cubic GaPd4Mg3 (Im-3m) | DFT (PBEsol) | crystal density: 7.83 g/cc | DOS at E_F: 0.39 per eV per atom
orthorhombic ZnVB (Cmcm) | r2SCAN meta-GGA | crystal density: 6.52 g/cc | formation energy ΔE_cp relative to the most competing phases: 190 meV/atom | cohesive energy (E_coh): 4.53 eV per atom | DOS at E_F: 0.54 per eV per atom
tetragonal In2Ag4Sr (I4/mmm) | r2SCAN meta-GGA | crystal density: 8.15 g/cc | formation energy ΔE_cp relative to the most competing phases: 46 meV/atom | DOS at E_F: 0.32 per eV per atom
half-Heusler NiScSb | r2SCAN meta-GGA | crystal density: 6.67 g/cc | formation energy ΔE_cp relative to the most competing phases: -239 meV/atom | cohesive energy (E_coh): 4.73 eV per atom
LaZrN2 (Fd-3m) | r2SCAN+rVV10 | crystal density: 7.34 g/cc | formation energy ΔE_cp relative to the most competing phases: 27 meV/atom | cohesive energy (E_coh): 6.76 eV per atom | DOS at E_F: 0.20 per eV per atom
orthorhombic Sn2RhSr (Cmcm) | r2SCAN meta-GGA | crystal density: 7.26 g/cc | formation energy ΔE_cp relative to the most competing phases: -7 meV/atom | cohesive energy (E_coh): 4.12 eV per atom | DOS at E_F: 0.43 per eV per atom
rhombohedral PbNa4RbSb (R3m) | r2SCAN meta-GGA | crystal density: 3.69 g/cc | formation energy ΔE_cp relative to the most competing phases: 137 meV/atom | cohesive energy (E_coh): 1.80 eV per atom | DOS at E_F: 0.36 per eV per atom
trigonal ordered Mg2.5Cd0.5TeO6 (P3_1) | r2SCAN meta-GGA | crystal density: 4.93 g/cc | cohesive energy (E_coh): 4.56 eV per atom
orthorhombic RuCe2N3H (Immm) | r2SCAN meta-GGA | crystal density: 8.25 g/cc | formation energy ΔE_cp relative to the most competing phases: 6 meV/atom | cohesive energy (E_coh): 5.56 eV per atom | DOS at E_F: 0.68 per eV per atom
monoclinic sodium aluminium sulfate (NaAl(SO4)2) (C2/m) | r2SCAN meta-GGA | crystal density: 2.88 g/cc | formation energy ΔE_cp relative to the most competing phases: -5 meV/atom | cohesive energy (E_coh): 4.79 eV per atom [measured: density = 2.85 g/cm³ (monoclinic)]
orthorhombic zirconium molybdenum phosphate (Zr2MoO4(PO4)2) (Pbcn) | r2SCAN meta-GGA | crystal density: 3.29 g/cc | formation energy ΔE_cp relative to the most competing phases: -9 meV/atom | cohesive energy (E_coh): 6.26 eV per atom
tetragonal Pd2MgNa (P4/mmm) | r2SCAN meta-GGA | crystal density: 6.35 g/cc | formation energy ΔE_cp relative to the most competing phases: 39 meV/atom | cohesive energy (E_coh): 3.15 eV per atom | DOS at E_F: 0.22 per eV per atom